DFT results

YAlSi₂ (P3̄m1), (011̄3) facet by r2SCAN meta-GGA => surface formation energy 0.88 J m⁻²